Calculated properties

α-AlF3 (01-12) surface with one additional AlF3 unit on it, added Al atom (originally bonded to 5 F) carrying 1 I (the surface has 1 F fewer), lateral cell area of 1.92 nm²; r²SCAN+rVV10; Bader charge q of the aluminum atom: 2.55 e; outward displacement of the Al atom: 0.05 Å; shortest bond length between the Al atom and the surface: 1.84 Å; number of unbroken bonds between the Al atom and the surface: 4
Al on Ti's site in a stack of amorphous HfO2 between TiN(001) electrodes with 5.2 more O per nm², 0.9 Å from the electrode's outer plane at interface 1, at a site bonded to 5 N + 1 O, 8.6×10¹³ per cm²; HSE06 (remark: one site in one model; the defect moves or rebonds away from this site; includes another atom's leaving its site); charge state of the Al atom by Bader charge partitioning: 2.53 e
hafnium zirconate (HfZrO4) (P-1, triclinic), Al on the Hf site, ordered phase of the alloy; r2SCAN; QTAIM charge of the Al atom with the defect in the +1 charge state: 2.60 e; QTAIM charge of the Al atom with the defect in the -1 charge state: 2.59 e
fluorinated α-Al2O3 (0001) surface with an F coverage of 15.3 nm⁻², top Al atom (originally bonded to 3 O and 3 F) carrying 1 H (the surface has 1 F fewer), lateral cell area of 1.37 nm²; r²SCAN+rVV10; Bader charge q of the aluminum atom: 2.58 e; outward displacement of the Al atom: 0.01 Å; shortest bond length between the Al atom and the surface: 1.76 Å; number of unbroken bonds between the Al atom and the surface: 5
beta-Si3N4 (P63/m), interstitial Al; r2SCAN (remark: may be far off, from a poor partition); QTAIM charge of the Al atom with the defect in the +3 charge state: 2.43 e; QTAIM charge of the Al atom with the defect in the +2 charge state: 1.69 e; QTAIM charge of the Al atom with the defect in the +1 charge state: 2.51 e; QTAIM charge of the Al atom with the defect in the -3 charge state: 2.51 e; QTAIM charge of the Al atom with the defect in the -4 charge state: 2.51 e; QTAIM charge of the Al atom with the defect in the -5 charge state: 2.50 e
Al substituting for Mo in an amorphous Al2O3 capacitor with Mo(110) electrodes and 6.2 additional O atoms per nm², 1.0 Å from the outermost electrode layer at interface 1, site with 6 Mo + 3 O nearest neighbours, areal density 8.9×10¹³ cm⁻²; HSE06 (remark: one site in one model); charge state of the Al atom by Bader charge partitioning: 1.95 e
diamond-cubic germanium, Al at a substitutional site; r2SCAN; QTAIM charge of the Al atom with the defect in the -1 charge state: 1.95 e
zinc-blende gallium(III) antimonide, Al on the Ga site; r²SCAN+rVV10; QTAIM charge of the Al atom with the defect in the 0 charge state: 1.84 e
ZnTe (F-43m), interstitial Al; r²SCAN+rVV10 (remark: the guest may have taken a host atom's site; this charge state isn't settled); QTAIM charge of the Al atom with the defect in the +2 charge state: 1.98 e; QTAIM charge of the Al atom with the defect in the +1 charge state: 1.98 e
a-AlOF, top Al atom (originally bonded to 4 F and 2 O) carrying 2 CO, for a reconstructed variant of the surface, lateral cell area 1.39 nm²; r²SCAN+rVV10 (remark: a state may be metastable; one site of one small amorphous model); Bader charge q of the aluminum atom: 2.60 e; total ligand charge from Bader analysis: -0.11 e; outward displacement of the Al atom: -0.11 Å; shortest bond length between the Al atom and the surface: 1.82 Å; number of unbroken bonds between the Al atom and the surface: 4
2H-MoTe2 (P63/mmc), Al on Mo's site; r²SCAN+rVV10 (remark: this charge state isn't settled); QTAIM charge of the Al atom with the defect in the +1 charge state: 1.77 e; QTAIM charge of the Al atom with the defect in the 0 charge state: 1.91 e
Al on N's site in a stack of amorphous Al2O3 between TiN(001) electrodes, 1.8 Å from the electrode's outer plane at interface 1, at a site bonded to 1 Al + 5 Ti, 8.6×10¹³ per cm²; HSE06 (remark: one site in one model; the defect moves or rebonds away from this site); charge state of the Al atom by Bader charge partitioning: 1.27 e
monoclinic arsenic(III) selenide, Al on the As site, 4e site, 3-fold Se coordination, ⟨d⟩ = 2.42 Å; r²SCAN+rVV10; QTAIM charge of the Al atom with the defect in the 0 charge state: 2.21 e; QTAIM charge of the Al atom with the defect in the -2 charge state: 2.19 e